Within band alignment (HSE06, as a correction to r2SCAN+rVV10), Al2CuLiSe4 (101) (I-4) (against: water) (remark: from the mean of two faces 0.5 eV apart; about 0.4 eV more on a face of like energy) is found to have a margin for making hydrogen at pH 7 by HSE06 of 0.87 eV. Within band alignment (HSE06, as a correction to r2SCAN+rVV10), the (010) surface of BeZnAsI (Pna21) (against: water) is found to have a margin for making hydrogen at pH 7 by HSE06 of 1.16 eV, a margin for making oxygen at pH 7 by HSE06 of 0.60 eV and a limiting margin for splitting neutral water by HSE06 at the most stable face of 0.60 eV.